DFT results

[r2SCAN+rVV10 shifted to the HSE06 gap] Cs₂H₄TeO₆ (space group C2/c, No. 15): absorption threshold for vertical transitions at α = 1 μm⁻¹ = 5.16 eV, calculated absorption onset energy minus bandgap = 0.37 eV, absorption threshold for vertical transitions at α = 10 μm⁻¹ = 6.24 eV, absorption coefficient at 589 nm from direct transitions = 0.00 per μm, ideal solar cell efficiency for a 0.5 μm thick absorber with direct absorption only = 0.0 %
[r²SCAN] Sr3Pt3Sn (space group Cmcm): first-neighbor distance r(Pt–Pt) = 2.68 angstrom, dNN(Pt–Sn) = 2.73 angstrom, dNN(Sr–Pt) = 3.11 angstrom
[r2SCAN+rVV10] Mg₂RbCs₃Br₈ (space group P3̄m1, No. 164): avg. Bader charge (Cs) = 0.88 e, avg. Bader charge (Rb) = 0.82 e, avg. Bader charge (Mg) = 1.69 e, avg. Bader charge (Br) = -0.85 e
[r2SCAN+U] MnBe₂Cl₆ (space group C2/c, No. 15): avg. Bader charge (Be) = 1.73 e, avg. Bader charge (Mn) = 1.44 e, avg. Bader charge (Cl) = -0.82 e
[r²SCAN] WN₂ (tungsten dinitride) (space group P6₄22, No. 181): electron eff. mass (ab plane) = 0.27 m₀, me*[001] = 0.45 m₀
[r²SCAN] Au3Ga2Bi (space group Pmmn): reflectance at 450 nm = 69 %, reflectance at 550 nm = 70 %, reflectance at 633 nm = 69 %, reflectance at 650 nm = 70 %
[r2SCAN+rVV10] Ag₂RbAsS₄ (space group I222, No. 23): hole effective mass along the a axis = 0.42 m₀, b-axis hole mass mh,b = 0.47 m₀, hole effective mass along the c axis = 0.68 m₀
[r²SCAN] Ru₅MnNb₄ (space group C2/m, No. 12): EFG Vzz (Mn) = -2.11 ×10²¹ V/m², asymmetry parameter of the electric field gradient at Mn = 0.51, magnitude of CQ(Mn) = 16.8 MHz, highest-frequency Mn NQR line = 4.82 MHz